DFT results

crystal & case & theory & remark & standard Gibbs energy change at 25 °C [kJ/mol] \\
\hline
aqueous conversion of [LaF(OH)(H2O)6]⁺ (distorted dodecahedral, singlet) to [LaF(OH)(H2O)2]⁺ (tetrahedral, singlet) & equation balanced using liquid H2O & PBE0-D3(BJ)/SMD//B3LYP-D4 with no outer waters & not checked against measurements & -13.3 \\
aqueous conversion of [Ni(CH3S)(H2O)5]⁺ (octahedral, triplet, ligand bound by 1 thiol S) to [Ni(CH3S)(H2O)4]⁺ (trigonal bipyramidal, triplet, ligand bound by 1 thiol S) & balanced by liquid water; ligand, in any protonation state: methanethiolate & LC-ωPBE-D3(BJ)/SMD//B3LYP-D4 with no outer waters & not checked against measurements & 9.6 \\
aqueous conversion of [Au(C2H3N3)(H2O)3]³⁺ (square planar, singlet, ligand bound by 1 ring N, protonated at ring N) to [Au(C2H4N3)(OH)(H2O)2]³⁺ (square planar, singlet, ligand bound by 1 ring N, protonated at ring N ×2) & balanced by liquid water; ligand, in any protonation state: 1,2,4-triazole & ωB97M-V/SMD//B3LYP-D4 with no outer waters & not checked against measurements & -6.8 \\
aqueous conversion of [Ge(C6H4O7)(OH)2(H2O)]²⁻ (octahedral, singlet, ligand bound by 1 alcohol O and 2 carboxyl O) to [Ge(C6H5O7)(OH)3]²⁻ (octahedral, singlet, ligand bound by 1 alcohol O and 2 carboxyl O, protonated at carboxyl O) & balanced by liquid water; ligand, in any protonation state: citrate & ωB97M-V/SMD//B3LYP-D4 with 12 explicit outer waters and a learned potential's vibrations & not checked against measurements; unsure by about 10 kJ/mol & 0.0 \\
the aqueous conversion of [Ti(H2O)6]³⁺ (octahedral, doublet) to [Ti(H2O)7]³⁺ (capped trigonal prismatic, doublet) & balanced by liquid water & LC-ωPBE-D3(BJ)/SMD//B3LYP-D4 with no outer waters & not checked against measurements & 26.6 \\
aqueous conversion of [MoO2(C6H5O2)(OH)(H2O)] (octahedral, singlet, ligand bound by 1 phenolic O and 1 phenolic OH, protonated at coordinated phenolic O) to [MoO2(C6H5O2)(OH)(H2O)2] (octahedral, singlet, ligand bound by 1 phenolic O, protonated at phenolic O) & balanced by liquid water; ligand, in any protonation state: catecholate & ωB97M-V/SMD//B3LYP-D4 with 12 explicit outer waters and a learned potential's vibrations & not checked against measurements; unsure by about 10 kJ/mol & 37.0 \\
aqueous conversion of [Bi(NH3)4(H2O)4]³⁺ (distorted dodecahedral, singlet) to [Bi(NH3)4(H2O)]³⁺ (square pyramidal, singlet) & equation balanced using liquid H2O & r²SCAN-D4/SMD//B3LYP-D4 with no outer waters & not checked against measurements & 0.9 \\
aqueous conversion of [Ca(C6H4O2)(H2O)6] (capped octahedral, singlet, ligand bound by 1 phenolic O) to [Ca(C6H4O2)(H2O)7] (square antiprismatic, singlet, ligand bound by 1 phenolic O) & balanced by liquid water; ligand, in any protonation state: catecholate & r²SCAN-D4/SMD//B3LYP-D4 with no outer waters & not checked against measurements & 2.2 \\
aqueous conversion of [Zr(CHO2)(OH)3(H2O)2] (distorted octahedral, singlet, ligand bound by 1 carboxyl O) to [Zr(CHO2)(OH)3(H2O)] (octahedral, singlet, ligand bound by 2 carboxyl O) & balanced by liquid water; ligand, in any protonation state: formate & r²SCAN-D4/SMD//B3LYP-D4 with no outer waters & not checked against measurements & 14.1 \\
the aqueous conversion of [CuI(H2O)3] (distorted tetrahedral, singlet) to [CuI(H2O)2] (trigonal planar, singlet) & balanced by liquid water & LC-ωPBE-D3(BJ)/SMD//B3LYP-D4 with no outer waters & not checked against measurements & -9.8 \\
aqueous conversion of [Bi(C2H5NO2)(OH)(H2O)3]²⁺ (distorted pentagonal pyramidal, singlet, ligand bound by 2 carboxyl O, protonated at amine N) to [Bi(C2H5NO2)(OH)(H2O)3]²⁺ (square pyramidal, singlet, ligand bound by 1 carboxyl O, protonated at amine N) & ligand, in any protonation state: glycinate & ωB97M-V/SMD//B3LYP-D4 with no outer waters & not checked against measurements & 8.2 \\
aqueous conversion of [Ru(C2H5O7P2)(H2O)4] (octahedral, doublet, ligand bound by 2 phosphoryl O, protonated at alcohol O and phosphoryl O) to [Ru(C2H6O7P2)(OH)(H2O)3] (octahedral, doublet, ligand bound by 2 phosphoryl O, protonated at alcohol O and phosphoryl O ×2) & balanced by liquid water; ligand, in any protonation state: 1-hydroxyethane-1,1-diphosphonate & PBE0-D3(BJ)/SMD//B3LYP-D4 with no outer waters & not checked against measurements & 6.2 \\
aqueous conversion of [Zn(SO4)(OH)(H2O)4]⁻ (octahedral, singlet, ligand bound by 1 sulfuryl O) to [Zn(SO4)(OH)(H2O)3]⁻ (trigonal bipyramidal, singlet, ligand bound by 1 sulfuryl O) & balanced by liquid water; ligand, in any protonation state: sulfate & ωB97M-V/SMD//B3LYP-D4 with 12 explicit outer waters and a learned potential's vibrations & not checked against measurements; unsure by about 10 kJ/mol & 10.0 \\
aqueous conversion of [Ce(H2PO4)(H2O)7]²⁺ (square antiprismatic, doublet, ligand bound by 1 phosphoryl O, protonated at phosphoryl O ×2) to [Ce(H2PO4)(H2O)8]²⁺ (capped square antiprismatic, doublet, ligand bound by 1 phosphoryl O, protonated at phosphoryl O ×2) & balanced by liquid water; ligand, in any protonation state: phosphate & ωB97M-V/SMD//B3LYP-D4 with 12 explicit outer waters and a learned potential's vibrations & not checked against measurements; unsure by about 10 kJ/mol & 21.0 \\
aqueous conversion of [Fe(C2H4O7P2)(H2O)4]²⁻ (octahedral, quintet, ligand bound by 2 phosphoryl O, protonated at alcohol O) to [Fe(C2H5O7P2)(OH)(H2O)2]²⁻ (trigonal bipyramidal, quintet, ligand bound by 2 phosphoryl O, protonated at alcohol O and phosphoryl O) & balanced by liquid water; ligand, in any protonation state: 1-hydroxyethane-1,1-diphosphonate & LC-ωPBE-D3(BJ)/SMD//B3LYP-D4 with no outer waters & not checked against measurements & 2.1 \\
aqueous conversion of [Nb(SO4)(OH)3(H2O)2] (distorted octahedral, singlet, ligand bound by 1 sulfuryl O) to [NbO(SO4)(OH)(H2O)3] (pentagonal bipyramidal, singlet, ligand bound by 2 sulfuryl O) & balanced by liquid water; ligand, in any protonation state: sulfate & PBE0-D3(BJ)/SMD//B3LYP-D4 with no outer waters & not checked against measurements & 4.4 \\
the aqueous conversion of [TeO(C2H4NO2)(OH)4]⁻ (octahedral, singlet, ligand bound by 1 amine N) to [TeO2(C2H4NO2)(OH)2]⁻ (octahedral, singlet, ligand bound by 1 amine N and 1 carboxyl O) & balanced by liquid water; ligand, in any protonation state: glycinate & PBE0-D3(BJ)/SMD//B3LYP-D4 with no outer waters & not checked against measurements & 8.3 \\
aqueous conversion of [Zr(C2H3O2)(OH)(H2O)6]²⁺ (dodecahedral, singlet, ligand bound by 1 carboxyl O) to [Zr(C2H3O2)(OH)(H2O)4]²⁺ (pentagonal bipyramidal, singlet, ligand bound by 2 carboxyl O) & balanced by liquid water; ligand, in any protonation state: acetate & r²SCAN-D4/SMD//B3LYP-D4 with no outer waters & not checked against measurements & -15.4 \\
aqueous conversion of [La(C2O4)(H2O)7]⁺ (capped square antiprismatic, singlet, ligand bound by 2 carboxyl O) to [La(C2O4)(H2O)6]⁺ (dodecahedral, singlet, ligand bound by 2 carboxyl O) & balanced by liquid water; ligand, in any protonation state: oxalate & PBE0-D3(BJ)/SMD//B3LYP-D4 with no outer waters & not checked against measurements & -4.6 \\
aqueous conversion of [Cd(H2PO4)(H2O)5]⁺ (octahedral, singlet, ligand bound by 1 phosphoryl O, protonated at phosphoryl O ×2) to [Cd(H2PO4)(H2O)4]⁺ (octahedral, singlet, ligand bound by 2 phosphoryl O, protonated at phosphoryl O ×2) & balanced by liquid water; ligand, in any protonation state: phosphate & ωB97M-V/SMD//B3LYP-D4 with no outer waters & not checked against measurements & 7.0 \\
aqueous conversion of [VO2(C2H3O2)(OH)]⁻ (tetrahedral, singlet, ligand bound by 1 carboxyl O) to [VO2(C2H3O2)(OH)]⁻ (trigonal bipyramidal, singlet, ligand bound by 2 carboxyl O) & ligand, in any protonation state: acetate & r²SCAN-D4/SMD//B3LYP-D4 with no outer waters & not checked against measurements & 1.6 \\
aqueous conversion of [Ag(C3H4N2)(OH)] (linear, singlet, ligand bound by 1 ring N, protonated at ring N) to [Ag(C3H3N2)(H2O)] (linear, singlet, ligand bound by 1 ring N) & balanced by liquid water; ligand, in any protonation state: pyrazole & r²SCAN-D4/SMD//B3LYP-D4 with no outer waters & not checked against measurements & 14.3 \\
aqueous conversion of [MoO2(C2H2O4)(C2O4)(OH)]⁻ (distorted octahedral, singlet, ligand bound by 3 carboxyl O, protonated at carboxyl O ×2) to [MoO2(C2HO4)(C2O4)]⁻ (octahedral, singlet, ligand bound by 4 carboxyl O, protonated at carboxyl O) & balanced by liquid water; ligand, in any protonation state: oxalate & PBE0-D3(BJ)/SMD//B3LYP-D4 with no outer waters & not checked against measurements & -17.0 \\
aqueous conversion of [YF(OH)(H2O)6]⁺ (dodecahedral, singlet) to [YF(OH)(H2O)5]⁺ (capped octahedral, singlet) & equation balanced using liquid H2O & PBE0-D3(BJ)/SMD//B3LYP-D4 with no outer waters & not checked against measurements & -5.6 \\